First-principles data

When the B1 Ba3 O3 P1 (0001) surface in P63/mmc, No. 194 (a half layer of P termination above Ba) is calculated with DFT (r2SCAN), the outward shift δz of outer P atoms with respect to mid-slab is -0.37 Å.

We ran DFT (r2SCAN) on the W (111) surface in Pm-3n, No. 223 (a half layer of W termination above 3 W) and found that its outward shift δz of outer W atoms with respect to mid-slab is -0.27 Å.

We ran r2SCAN+rVV10 on the Li2 Nb4 O11 (010) surface in C2/m, No. 12 (Li2 Nb4 O11 termination above Li2 Nb4 O11) and found that its outward shift δz of outer Li atoms with respect to mid-slab is -0.95 Å and its outward shift δz of outer Nb atoms with respect to mid-slab is 0.00 Å.

We ran DFT (r2SCAN) on the Ga1 Rh1 Ru1 Ti1 (100) surface in F-43m, No. 216 (a half layer of RuRh termination above TiGa) and found that its outward shift δz of outer Ru atoms with respect to mid-slab is -0.25 Å and its outward shift δz of outer Rh atoms with respect to mid-slab is -0.23 Å.

When the L21 Ni2HfGa (100) surface (a half layer of Ni termination above HfGa) is calculated with DFT (r2SCAN), the outward shift δz of outer Ni atoms with respect to mid-slab is -0.27 Å.

When the (0001) surface of Th3N4 in R-3m (ending in N over Th) is calculated with DFT (r2SCAN), the outward shift δz of outer N atoms with respect to mid-slab is -0.09 Å.

When the monoclinic Y4Al2O9 (011) surface (a half layer of O termination above a half layer of O and Al) is calculated with DFT (r2SCAN), the outward shift δz of outer O atoms with respect to mid-slab is -0.14 Å.

When the Bi1 F6 K1 Rb2 (100) surface in Fm-3m, No. 225 (a half layer of Rb termination above F) is calculated with DFT (r2SCAN), the outward shift δz of outer Rb atoms with respect to mid-slab is -0.59 Å.

When the (100) surface of Cs2MnBr4 in Pnma (ending in Cs over Br and Cs) is calculated with r2SCAN+U+rVV10, the outward shift δz of outer Cs atoms with respect to mid-slab is -0.08 Å.

When the (100) surface of BaNi(SO4)2 in C2/m (ending in O over O and S) is calculated with r2SCAN+U, the outward shift δz of outer O atoms with respect to mid-slab is 0.13 Å.

We ran DFT (r2SCAN) on the Ag1 F1 (10-10) surface in P63/mmc, No. 194 (Ag termination above 2 F) and found that its outward shift δz of outer Ag atoms with respect to mid-slab is -0.46 Å.

When the tetragonal Ni3P (110) surface (2 Ni termination above NiP) is calculated with DFT (r2SCAN), the outward shift δz of outer Ni atoms with respect to mid-slab is -0.22 Å.

When the (102) surface of Te2O5 in P21 (ending in TeO over 3 O) is calculated with DFT (r2SCAN), the outward shift δz of outer Te atoms with respect to mid-slab is 0.08 Å and the outward shift δz of outer O atoms with respect to mid-slab is 0.57 Å.

When the Ag2 Cr1 Te4 (010) surface in Imma, No. 74 (a half layer of Ag termination above Te) is calculated with r2SCAN+rVV10, the outward shift δz of outer Ag atoms with respect to mid-slab is -0.85 Å.

We ran DFT (r2SCAN) on the La1 Mg9 Sr2 (0001) surface in R-3m, No. 166 (a half layer of Mg termination above Sr) and found that its outward shift δz of outer Mg atoms with respect to mid-slab is -0.20 Å.

When the Cs4 F10 Zn3 (010) surface in Cmce, No. 64 (CsF termination above Zn) is calculated with DFT (r2SCAN), the outward shift δz of outer F atoms with respect to mid-slab is -0.03 Å and the outward shift δz of outer Cs atoms with respect to mid-slab is -0.10 Å.